{"compound": "ordered CoGe₀.₂₅Si₀.₇₅", "space_group": "R3, No. 146", "system": "Zn-for-Co substitution (next to 6 Co, 1 Ge and 6 Si), 1 in 16", "method": "PET-OMat-S (machine-learned potential)", "substitution energy [eV]": 2.23}
{"compound": "wurtzite GaN", "space_group": "P6₃mc, No. 186", "system": "Mg-for-Ga substitution, 1 in 18", "method": "DFT-PBEsol", "substitution energy [eV]": 1.19}
{"compound": "Li2PdAl", "space_group": "F-43m", "system": "Hg substituting for Al, 1 in 8", "method": "vdW-DF-cx", "remark": "doubtful: it includes the strain energy of another functional's geometry", "substitution energy [eV]": -0.10}
{"compound": "TiS₂", "space_group": "I4₁/amd, No. 141", "system": "vanadium-for-Ti substitution, 1 in 8", "method": "PET-OMat-S (machine-learned potential)", "substitution energy [eV]": 1.55}
{"compound": "HfZr2TiN4", "space_group": "R3m", "system": "O substituting for N (next to 3 Hf and 3 Ti), 1 in 16", "method": "DFT-PBE", "substitution energy [eV]": -1.50}
{"compound": "AgZr", "space_group": "R-3m, No. 166", "system": "Sc-for-Zr substitution, 1 in 16", "method": "DFT (r2SCAN)", "substitution energy [eV]": -0.10}
{"compound": "TiSrO₃", "space_group": "Pm, No. 6", "system": "Ni-for-Ti substitution, 1 in 6", "method": "DFT (r2SCAN)", "remark": "doubtful: it includes the strain energy of another functional's geometry", "substitution energy [eV]": 8.21}
{"compound": "Al4HfZrC5", "space_group": "R3m", "system": "Sn substituting for Al (site 1 of 4), 1 in 12", "method": "PET-OMat-S (machine-learned potential)", "substitution energy [eV]": 2.13}
{"compound": "tetragonal SnO", "system": "Ga-for-Sn substitution, under -0.75% of biaxial strain in the (001) plane, 1 in 16", "method": "MACE-MPA-0 (machine-learned potential)", "remark": "doubtful: it includes the strain energy of another functional's geometry", "substitution energy [eV]": 0.45}
{"compound": "NbTi₂HfN₄", "space_group": "P3m1, No. 156", "system": "Bi-for-Ti substitution (site 1 of 2), 1 in 8", "method": "WC", "remark": "doubtful: it includes the strain energy of another functional's geometry", "substitution energy [eV]": 8.45}
{"compound": "ordered Mg₀.₅Cd₀.₅S", "space_group": "R-3m, No. 166", "system": "Ga-for-Cd substitution, 1 in 7", "method": "DFT (r2SCAN)", "substitution energy [eV]": 1.11}
{"compound": "ordered In₀.₅Ga₀.₂₅Al₀.₂₅As", "space_group": "I-4, No. 82", "system": "Sn-for-Al substitution, 1 in 4", "method": "PBE+D3(BJ)", "remark": "doubtful: the cell isn't fully relaxed", "substitution energy [eV]": 1.38}